Computed values

At the DFT-PBEsol level, Pt5Al3 (Cmmm) (remark: without LO-TO splitting) shows a top zone-centre optical mode of 370 cm-1.

At the DFT-PBEsol level, Co6NiTa2Si2 (P3m1) shows a volume per atom of 11.9 Å³ per atom.

At the PET-MAD-S 1.6 (machine-learned potential) level, YSc4AlN6 (P2/m) shows a B0 of 191 GPa.

According to optPBE-vdW, ordered In2Al0.5Ga2.5As4Bi (C2) (+1.5% shear strain between [010] and [100]) has an E_strained − E_unstrained of 0.665 meV atom⁻¹ and a shear stress of 0.499 GPa.

According to DFT-r2SCAN, La2Au6Al (P-3m1) (+0.8% uniaxial strain along [0001]) has a strain averaged over the two transverse directions of -0.357 %.

At the vdW-DF-cx level, PbSrBiSbO6 (F-43m) (remark: without LO-TO splitting) shows a top zone-centre optical mode of 702 cm-1.

According to DFT-PBEsol, BaAuF5 (P-1) has a volume per atom of 19.5 Å³ per atom.

According to DFT-HSE06, PTe (Cmcm) has a calculated energy band gap of 0.00 eV.